Calculated properties

With HSE06 hybrid DFT, we obtain for ordered Cs0.5K0.5C (No. 62) a V/N of 27.6 Å³/atom.